AgZn₂InTe₄ (#121) / HSE / calculated VBM–CBM gap: 1.52 eV
LaRhSi (P213) / r²SCAN / E_f: -1.05 eV/atom
HfO₂ (#31) / G0W0 from r2SCAN, with spin-orbit coupling where it matters, averaged at 300 K, over all directions / ⟨m_h*⟩ (G₀W₀): 2.87 m0
BaCo₂Ge₂ (#139) / r²SCAN / max. atomic moment: 1.30 Bohr magnetons / volume magnetization μ_0M: 0.00 T / magnitude of the spin polarisation P at the Fermi energy: 0.00 % / magnetic energy difference ΔE = E_other − E_FM (lowest-energy other order): -26 meV per magnetic atom
K₂PdPt₃S₆ (#166) / optB86b-vdW / E_f: -0.67 eV/atom
Zr₃Al₃C₅ (#194), wavelength: 690, thickness: 10 / r2SCAN+rVV10 / absolute reflectance anisotropy between polarizations at 690 nm: 21 points
Al₄Ir₂O₉ (#165) / HSE / calculated minimum direct band gap: 3.75 eV / calculated energy gap including spin-orbit interaction: 3.74 eV / ρ: 7.59 g/cm3 / E_hull (compound itself excluded from the hull): 125 meV per atom
MgSnAsP (Pna21) / HSE / calculated minimum direct band gap: 1.69 eV